Computed values

Q: What does r2SCAN+rVV10 give for an O atom (bonded to N, and to Mo of the surface) of intact adsorbed Co(CO)3(NO) on bare (110)-oriented molybdenum surface (coverage 0.89 per nm²)?
A: The bond length d(O-N) is 1.36 Å, the O(adsorbate)-Mo(surface) bond distance is 2.06 Å and the vertical distance above the highest heavy atom of the adsorbate-free surface is 2.1 Å.